Computed values

When ruthenium aluminide (space group Pm-3m) (tensile axis ∥ [221], all other σij = 0) is calculated with r²SCAN (remark: run without spin, though a magnetic state lies lower at the highest stress; past the first instability in r2SCAN), the distance between the Ru-Al neighbours that the load stretches most (at 15% tensile strain) is 2.955 Å, the distance between the Ru-Al neighbours that the load stretches most (at 17.5% tensile strain) is 3.025 Å, the distance between the Ru-Al neighbours that the load stretches most (at 20% tensile strain) is 3.098 Å and the distance between the Ru-Al neighbours that the load stretches most (at 22.5% tensile strain) is 3.172 Å.